r²SCAN gives a neutral Au vacancy (site 4 of 7) in Au12In3Bi (Amm2) (32-atom cell, from the pure elements) a defect formation energy of 0.17 eV.

r²SCAN+D3(BJ) predicts that the neutral point defect V_W in NbWS3Te (#6) (36-atom cell, from the pure elements) has a defect formation energy of 4.17 eV.

GGA-PBEsol predicts that a neutral Mg vacancy in SrMgPdZn (R3m) (32-atom cell, from the pure elements) has a defect formation energy of 1.20 eV.

AM05 gives the neutral point defect V_Zn (site 2 of 5) in CdZn5S5Se (#8) (36-atom cell, from the pure elements) (remark: doubtful: it includes the strain energy of another functional's geometry) a defect formation energy of 3.76 eV.

PET-OMAD-S (machine-learned potential) gives a neutral Pb vacancy (site 1 of 3) in Pb5Sn3Te8 (Cmmm) (32-atom cell, from the pure elements) a defect formation energy of 1.37 eV.

PET-OMAD-S+D3(BJ) (machine-learned potential) predicts that the neutral point defect Ga_In (site 3 of 3) in In3Ga5As8 (#6) (32-atom cell, from the pure elements) has a defect formation energy of -0.24 eV.

GGA-PBEsol predicts that the neutral point defect V_Cu in LaCu2Zn10 (#2) (26-atom cell, from the pure elements) has a defect formation energy of 1.16 eV.

GGA-PBEsol gives the neutral point defect V_C in Ti3GaC (#221) (40-atom cell, from the pure elements) a defect formation energy of 2.41 eV.

GGA-PBEsol gives the neutral point defect V_Zn (site 2 of 2) in Zn3GeSb4 (#121) (32-atom cell, from the pure elements) a defect formation energy of 1.20 eV.

r²SCAN predicts that the neutral point defect V_C (site 4 of 5) in HfZr3WC5 (#160) (30-atom cell, from the pure elements) has a defect formation energy of -0.17 eV.

WC predicts that a neutral Pt interstitial in PtS (P42/mmc) (under +1.5% of biaxial strain in the (001) plane, 32-atom cell, Pt-rich) (remark: doubtful: it includes the strain energy of another functional's geometry) has a defect formation energy of 3.24 eV.

r²SCAN gives the neutral point defect V_Hf in HfRh2Ga (#123) (32-atom cell, from the pure elements) a defect formation energy of 1.80 eV.

r²SCAN gives the neutral point defect v_V (site 3 of 3) in HfV3Al2C2 (#156) (32-atom cell, from the pure elements) a defect formation energy of 3.85 eV.

HSE predicts that the neutral point defect V_Ge (site 3 of 3) in Rh5Ge7 (#107) (36-atom cell, Ge-rich) (remark: doubtful: it includes the strain energy of another functional's geometry) has a defect formation energy of 2.07 eV.

SevenNet-0 (machine-learned potential) predicts that the neutral point defect Ge_Si (site 2 of 3) in Ge4Si3 (#119) (70-atom cell, Si-rich) has a defect formation energy of -0.02 eV.

GGA-PBEsol gives the neutral point defect V_Au in Mg2AuAg (#123) (32-atom cell, from the pure elements) a defect formation energy of 1.35 eV.

r²SCAN+SOC predicts that the neutral point defect Se_i in Ta2W2S3Se5 (#6) (24-atom cell, from the pure elements) (remark: doubtful: it includes the strain energy of another functional's geometry) has a defect formation energy of 2.42 eV.

DFT-LDA predicts that a neutral Cd vacancy (site 4 of 4) in Cd4HgZn3Se8 (Cm) (32-atom cell, from the pure elements) (remark: doubtful: it includes the strain energy of another functional's geometry) has a defect formation energy of 3.22 eV.

PET-OMat-S+D3(BJ) (machine-learned potential) predicts that the neutral point defect H_i in lutetium trifluoride (#221) (32-atom cell, Lu-rich) has a defect formation energy of 2.12 eV.

GGA-PBEsol gives the neutral point defect V_Ni in Hf3Fe2Ni (#123) (24-atom cell, from the pure elements) a defect formation energy of 1.46 eV.

MACE-MPA-0 (machine-learned potential) gives a neutral Zr vacancy in ZrAuInSn (Pmmm) (32-atom cell, from the pure elements) a defect formation energy of 1.15 eV.

r²SCAN gives the neutral point defect Ga_i in LaIr2GaGe (#129) (30-atom cell, from the pure elements) a defect formation energy of 2.87 eV.

GGA-PBEsol gives a neutral In-on-Y antisite in Y3AgIn5 (P31m) (27-atom cell, from the pure elements) a defect formation energy of 1.96 eV.

r²SCAN+rVV10 gives the neutral point defect P_As in In3PAsSb (#115) (24-atom cell, from the pure elements) a defect formation energy of 0.08 eV.